Calculated properties

We ran DFT-HSE06 on YLa2O4Cl (P4/mmm, no. 123) and found that its ΔEf is -3.40 eV atom⁻¹.